Formula; Space group; Theory; Formation energy [eV/atom]
YMn3Al9; C2/m, no. 12; SevenNet-0 (machine-learned potential); -0.4